Simulation summary

* ordered GeS₁.₅Te₀.₅, ultrathin sheet: r²SCAN+rVV10 calculated band gap 0.00 eV
* ordered W₀.₅Mo₂.₅Al (space group P4̄m2): PET-OMat-S (machine-learned potential) bulk modulus K 220 GPa
* Zr₄Nb₄Mo (space group I4/mmm): PBEsol+DMFT calculated band gap 0.00 eV
* LiCaLuF6 (space group P3), -0.8% uniaxial strain along [1-100]: SG4 (remark: doubtful: the differences between the cells may be largely numerical noise or rounding) effective mass of electrons 0.55 m_0